compound, system, method, remark, net Ru atom uptake per ALD cycle at 100 °C [atoms/nm²]
"thermal ALD of Ru on Ru(10-15) from Ru(chd)(CO)3, then O2, then H2", "doses: 10 Pa for 2 s then 100 Pa for 10 s then 100 Pa for 10 s, with 5 s purges, chd: 1,3-cyclohexadiene", a mean-field microkinetic model on r²SCAN+rVV10//rev-vdW-DF2 (worse than guessing on published processes), "this model missed its lab check; every site acts as a step edge in the model; the precursor already loosens a ligand as it lands; the model has no sink for the precursor's carbon, so any that stays limits growth; saturation is unsure, as dense layers rebuild the surface; no growth of Ru; that may be false, as this functional puts deposition too far uphill; a gap in growth may be false, as a full layer can jam in the model", 0.047